compound	space group	case	method	net spin moment of the cell [μB]	largest spin moment on one atom [μB]
Sr$_8$AuP$_5$	I-4	V$_{\mathrm{Sr}}$ (q = 0) (site 1 of 2), 28 atoms per supercell	r²SCAN+D3(BJ)	2	0.466
CuAlF$_6$	R-3	V$_{\mathrm{Cu}}$ (q = 0), 32 atoms per supercell	PBEsol	8.998	1.098